r²SCAN on HSE06 geometries gives a Tiᵢ center in silicon (Si) (charge +1, spin 3/2, about Td symmetry, nucleus: Si with 4 Si at 2.35 to 2.42 Å and 1 Ti at 2.77 Å, 2.77 Å from the atom with the most spin, mean of 6 alike) (remark: the isotropic part lacks core polarization) an A_iso(²⁹Si) of -1.47 MHz and a ²⁹Si anisotropic hyperfine parameter b (with A∥ = a + 2b) of -3.60 MHz.
hybrid DFT (HSE06) gives B(C)–Fᵢ in 4H-silicon carbide in P6₃mc (4H polytype, charge +1, spin 1/2, on the quasi-cubic site of C, about Cs symmetry, nucleus: Si with 1 F at 1.68 Å and 3 C at 1.82 to 1.84 Å, 2.96 Å from the atom with the most spin) (remark: the isotropic part lacks core polarization) an A_iso(²⁹Si) of -5.80 MHz and a ²⁹Si anisotropic hyperfine parameter b (with A∥ = a + 2b) of -1.44 MHz.
r²SCAN on HSE06 geometries gives C(O)–C(Si) in α-quartz silica (charge +1, spin 1/2, about C1 symmetry, nucleus: Si with 4 O at 1.59 to 1.70 Å, 4.01 Å from the atom with the most spin) (remark: the isotropic part lacks core polarization) an A_iso(²⁹Si) of -5.98 MHz and a ²⁹Si anisotropic hyperfine parameter b (with A∥ = a + 2b) of -0.85 MHz.
DD-PBE0 on HSE06 geometries predicts that a Ptᵢ center in β-silicon nitride in P6₃/m (charge +1, spin 1/2, about Ci symmetry, nucleus: Si with 4 N at 1.73 to 1.78 Å, 3.45 Å from the atom with the most spin, mean of 4 alike) (remark: the isotropic part lacks core polarization) has an A_iso(²⁹Si) of 2.49 MHz and a ²⁹Si anisotropic hyperfine parameter b (with A∥ = a + 2b) of 0.30 MHz.